DFT results

r2SCAN+rVV10 gives the (001) face of HIO₃ [P2₁2₁2₁] (top layer O, then O) an outward displacement of the outermost O atoms relative to the slab centre of 0.11 Å.